Simulation summary

Crystal, Case, Theory, Remark, Initial-state oxygen 1s core-electron binding energy minus its mean value in the film without defects [eV], Initial-state oxygen 1s core-electron binding energy minus that of the same atom without the defect [eV]
non-crystalline InGaZnO₄, "O atom (bonded to 2 In and 2 Zn; 3.26 Å from the defect) at interstitial H (charge +1; as a hydroxyl; nearest metals Ga at 2.3 Å, Zn at 2.5 Å, Zn at 2.5 Å, In at 2.6 Å and Zn at 2.7 Å)", r2SCAN, "not checked against measurements; a learned potential made the glass; without the cell's charged background, about 0.2 eV higher per unit of positive charge; with the core hole its sign may differ", -0.32, -0.04
"amorphous multicomponent oxide with In, Ga and Zn cations in a mole ratio of 1:3:2", "O atom (bonded to 2 Ga and 1 Zn; 2.51 Å from the defect) at an O vacancy holding two H (charge 0; as two H on metals; the missing O was bonded to 1 In, 1 Ga and 2 Zn; nearest metals Zn at 1.7 Å, Ga at 1.9 Å, Zn at 2.3 Å, In at 2.4 Å and Zn at 3.5 Å)", r2SCAN, not checked against measurements; a learned potential made the glass; with the core hole its sign may differ, 0.05, -0.17
amorphous oxide of Ga and Zn in the atomic ratio 1:5, "O atom (bonded to 1 Ga and 3 Zn; 3.08 Å from the defect) at an O vacancy holding one H (charge +1; as H on metal; the missing O was bonded to 4 Zn; nearest metals Zn at 1.7 Å, Zn at 2.1 Å, Zn at 2.8 Å, Zn at 3.2 Å and Zn at 3.6 Å)", r2SCAN, "not checked against measurements; a learned potential made the glass; includes a lasting rearrangement of the glass; without the cell's charged background, about 0.2 eV higher per unit of positive charge; with the core hole its sign may differ", 0.35, 0.17
amorphous oxide of In and Ga in the atomic ratio 1:2, "O atom (bonded to 3 Ga; 2.87 Å from the defect) (the higher in shift of 2 such) at an O vacancy (charge 0; the missing O was bonded to 2 In and 1 Ga; nearest metals Ga at 1.6 Å, In at 1.9 Å, In at 2.4 Å, Ga at 3.0 Å and Ga at 3.4 Å)", r2SCAN, not checked against measurements; a learned potential made the glass; with the core hole its sign may differ, 0.72, 0.10
"amorphous multicomponent oxide with In, Ga and Zn cations in a mole ratio of 2:1:2", "O atom (bonded to 1 In, 1 Ga and 2 Zn; 3.51 Å from the defect) at an O vacancy (charge +2; the missing O was bonded to 2 In and 1 Zn; nearest metals In at 2.1 Å, In at 2.4 Å, Zn at 2.7 Å, Ga at 3.1 Å and Zn at 3.4 Å)", r2SCAN, "not checked against measurements; a learned potential made the glass; without the cell's charged background, about 0.2 eV higher per unit of positive charge; with the core hole its sign may differ", 0.50, 0.26
amorphous In-Zn oxide (In:Zn = 5:1), "O atom (bonded to 4 In; 3.97 Å from the defect) (the lower in shift of 2 such) at an O vacancy (charge +2; the missing O was bonded to 4 In; nearest metals In at 2.1 Å, In at 2.2 Å, In at 2.3 Å, In at 2.3 Å and In at 3.4 Å)", r2SCAN, "not checked against measurements; a learned potential made the glass; includes a lasting rearrangement of the glass; without the cell's charged background, about 0.2 eV higher per unit of positive charge; with the core hole its sign may differ", 0.39, -0.05
amorphous In-Ga-Zn oxide (In:Ga:Zn = 3:1:1), "O atom (bonded to 4 In; 3.42 Å from the defect) at an O vacancy holding two H (charge +2; as one H on metal and a hydroxyl; the missing O was bonded to 3 In; nearest metals In at 1.8 Å, In at 2.5 Å, In at 2.7 Å, Zn at 3.3 Å and In at 3.5 Å)", r2SCAN, "not checked against measurements; a learned potential made the glass; without the cell's charged background, about 0.2 eV higher per unit of positive charge; with the core hole its sign may differ", 0.19, 0.10
"amorphous multicomponent oxide with In, Ga and Zn cations in a mole ratio of 5:1:3", "O atom (bonded to 3 In; 3.00 Å from the defect) (the higher in shift of 2 such) at an O vacancy (charge 0; the missing O was bonded to 3 In and 1 Zn; nearest metals Zn at 1.6 Å, In at 2.0 Å, In at 2.2 Å, In at 2.4 Å and In at 3.6 Å)", r2SCAN, not checked against measurements; a learned potential made the glass; it may ionize in a larger cell; with the core hole its sign may differ, -0.30, 0.09
"amorphous multicomponent oxide with In, Ga and Zn cations in a mole ratio of 1:1:4", "O atom (bonded to 1 Ga and 2 Zn; 3.35 Å from the defect) at an O vacancy holding one H (charge +1; as H on metal; the missing O was bonded to 1 In and 3 Zn; nearest metals Zn at 1.7 Å, Zn at 1.9 Å, In at 2.2 Å, Zn at 2.5 Å and Ga at 3.6 Å)", r2SCAN, "not checked against measurements; a learned potential made the glass; without the cell's charged background, about 0.2 eV higher per unit of positive charge; with the core hole its sign may differ", -0.45, 0.08
amorphous oxide of In and Zn in the atomic ratio 1:1, "O atom (bonded to 3 In and 1 Zn; 3.29 Å from the defect) at interstitial H (charge -1; as H on metal; nearest metals Zn at 1.8 Å, In at 1.9 Å, Zn at 2.0 Å, Zn at 3.0 Å and In at 3.1 Å)", r2SCAN, "not checked against measurements; a learned potential made the glass; it may ionize in a larger cell; usually not the lowest form at this charge; without the cell's charged background, about 0.2 eV higher per unit of positive charge; with the core hole its sign may differ", 0.59, 0.06
amorphous In-Ga-Zn oxide (In:Ga:Zn = 3:2:1), "O atom (bonded to 2 In, 1 Ga and 1 Zn; to 1 In, 1 Ga and 1 Zn without the defect; 3.35 Å from the defect) at an O vacancy holding one H (charge -1; as H on metal; the missing O was bonded to 2 In, 1 Ga and 1 Zn; nearest metals Ga at 2.1 Å, In at 2.1 Å, Zn at 2.4 Å, In at 2.5 Å and In at 3.6 Å)", r2SCAN, "not checked against measurements; a learned potential made the glass; metals trap two of the electrons, and in HSE06 such forms are almost never as stable as charge +1; includes a lasting rearrangement of the glass; without the cell's charged background, about 0.2 eV higher per unit of positive charge; with the core hole its sign may differ", 0.10, 0.22
"amorphous multicomponent oxide with In, Ga and Zn cations in a mole ratio of 4:2:3", "O atom (bonded to 2 In and 2 Ga; 2.92 Å from the defect) at interstitial H (charge -1; as a hydroxyl; nearest metals Ga at 2.3 Å, Zn at 2.5 Å, Zn at 2.5 Å, Zn at 2.5 Å and Ga at 2.6 Å)", r2SCAN, "not checked against measurements; a learned potential made the glass; it may ionize in a larger cell; metals trap two of the electrons, and in HSE06 such forms are almost never as stable as charge +1; without the cell's charged background, about 0.2 eV higher per unit of positive charge; with the core hole its sign may differ", 0.64, 0.08
non-crystalline In₂O₃, "O atom (bonded to 3 In; 3.03 Å from the defect) at an O vacancy holding one H (charge +1; as H on metal; the missing O was bonded to 3 In; nearest metals In at 2.3 Å, In at 2.7 Å, In at 2.8 Å, In at 2.8 Å and In at 3.6 Å)", r2SCAN, "not checked against measurements; a learned potential made the glass; without the cell's charged background, about 0.2 eV higher per unit of positive charge; with the core hole its sign may differ", 0.28, 0.23
"amorphous multicomponent oxide with In, Ga and Zn cations in a mole ratio of 1:3:6", "O atom (bonded to 2 In and 2 Zn; 3.04 Å from the defect) at an O vacancy (charge 0; the missing O was bonded to 4 Zn; nearest metals Zn at 1.6 Å, Zn at 1.7 Å, Zn at 1.8 Å, Zn at 1.9 Å and Zn at 2.7 Å)", r2SCAN, not checked against measurements; a learned potential made the glass; with the core hole its sign may differ, 0.06, 0.07
amorphous oxide of In and Zn in the atomic ratio 1:5, "O atom (of a hydroxyl; neighbours Zn at 1.99 Å (which has 4 O), Zn at 2.00 Å (4 O), Zn at 2.08 Å (4 O); H at 0.977 Å; 0.98 Å from the defect) at interstitial H (charge +1; as a hydroxyl; nearest metals Zn at 2.5 Å, Zn at 2.5 Å, Zn at 2.5 Å, Zn at 2.6 Å and Zn at 2.7 Å)", r2SCAN, "not checked against measurements; a learned potential made the glass; without the cell's charged background, about 0.2 eV higher per unit of positive charge; with the core hole its sign may differ", 1.17, 1.91
amorphous oxide of Ga and Zn in the atomic ratio 5:1, "O atom (bonded to 2 Ga and 1 Zn; 2.97 Å from the defect) at interstitial H (charge +1; as a hydroxyl; nearest metals Ga at 2.5 Å, Ga at 2.5 Å, Zn at 2.6 Å, Zn at 2.9 Å and Ga at 3.1 Å)", r2SCAN, "not checked against measurements; a learned potential made the glass; without the cell's charged background, about 0.2 eV higher per unit of positive charge; with the core hole its sign may differ", 0.20, 0.49
"amorphous multicomponent oxide with In, Ga and Zn cations in a mole ratio of 1:2:1", "O atom (bonded to 1 In and 2 Ga; 2.92 Å from the defect) at an O vacancy (charge +2; the missing O was bonded to 1 In and 2 Ga; nearest metals Ga at 2.1 Å, In at 2.4 Å, Ga at 2.5 Å, Ga at 3.2 Å and Ga at 3.4 Å)", r2SCAN, "not checked against measurements; a learned potential made the glass; without the cell's charged background, about 0.2 eV higher per unit of positive charge; with the core hole its sign may differ", 0.11, 0.14
amorphous In-Ga-Zn oxide (In:Ga:Zn = 4:1:1), "O atom (bonded to 1 In, 1 Ga and 1 Zn; 3.66 Å from the defect) at an O vacancy (charge 0; the missing O was bonded to 1 In, 1 Ga and 2 Zn; nearest metals Ga at 1.6 Å, In at 1.7 Å, Zn at 2.4 Å, Zn at 2.5 Å and Zn at 3.5 Å)", r2SCAN, not checked against measurements; a learned potential made the glass; with the core hole its sign may differ, -0.09, -0.02
"amorphous multicomponent oxide with In, Ga and Zn cations in a mole ratio of 3:1:2", "O atom (bonded to 1 In, 1 Ga and 1 Zn; 2.77 Å from the defect) at an O vacancy holding one H (charge +1; as H on metal; the missing O was bonded to 4 In; nearest metals In at 2.1 Å, In at 2.3 Å, In at 2.3 Å, In at 2.5 Å and Ga at 3.5 Å)", r2SCAN, "not checked against measurements; a learned potential made the glass; without the cell's charged background, about 0.2 eV higher per unit of positive charge; with the core hole its sign may differ", -0.14, 0.15
"amorphous multicomponent oxide with In, Ga and Zn cations in a mole ratio of 2:1:1", "O atom (bonded to 3 In; 2.80 Å from the defect) at an O vacancy (charge +2; the missing O was bonded to 3 In and 1 Zn; nearest metals In at 2.4 Å, Zn at 2.5 Å, In at 2.6 Å, In at 2.6 Å and In at 3.4 Å)", r2SCAN, "not checked against measurements; a learned potential made the glass; without the cell's charged background, about 0.2 eV higher per unit of positive charge; with the core hole its sign may differ", -0.15, 0.39
"amorphous multicomponent oxide with In, Ga and Zn cations in a mole ratio of 1:1:2", "O atom (bonded to 2 Ga and 2 Zn; to 2 Ga and 1 Zn without the defect; 2.92 Å from the defect) at an O vacancy (charge 0; the missing O was bonded to 2 In and 2 Zn; nearest metals Zn at 1.7 Å, In at 2.2 Å, In at 2.6 Å, Zn at 3.0 Å and Ga at 3.1 Å)", r2SCAN, not checked against measurements; a learned potential made the glass; with the core hole its sign may differ, 0.48, 0.50
amorphous oxide of In and Ga in the atomic ratio 1:1, "O atom (bonded to 2 In and 1 Ga; 3.38 Å from the defect) at interstitial H (charge -1; as a hydroxyl; nearest metals Ga at 2.4 Å, In at 2.6 Å, In at 2.7 Å, Ga at 2.8 Å and Ga at 2.9 Å)", r2SCAN, "not checked against measurements; a learned potential made the glass; the structure isn't a minimum in HSE06; metals trap two of the electrons, and in HSE06 such forms are almost never as stable as charge +1; includes a lasting rearrangement of the glass; without the cell's charged background, about 0.2 eV higher per unit of positive charge; with the core hole its sign may differ", -0.22, 0.26
"amorphous multicomponent oxide with In, Ga and Zn cations in a mole ratio of 10:1:1", "O atom (bonded to 2 In and 1 Ga; 3.02 Å from the defect) at interstitial H (charge -1; as a hydroxyl; nearest metals In at 2.6 Å, In at 2.6 Å, In at 2.8 Å, In at 2.9 Å and In at 3.0 Å)", r2SCAN, "not checked against measurements; a learned potential made the glass; it may ionize in a larger cell; metals trap two of the electrons, and in HSE06 such forms are almost never as stable as charge +1; includes a lasting rearrangement of the glass; without the cell's charged background, about 0.2 eV higher per unit of positive charge; with the core hole its sign may differ", 0.45, 0.28
amorphous oxide of In and Ga in the atomic ratio 3:1, "O atom (bonded to 3 In; 2.68 Å from the defect) at an O vacancy (charge 0; the missing O was bonded to 3 In and 1 Ga; nearest metals Ga at 1.6 Å, In at 1.9 Å, In at 2.4 Å, In at 2.5 Å and In at 3.7 Å)", r2SCAN, not checked against measurements; a learned potential made the glass; with the core hole its sign may differ, -0.24, 0.16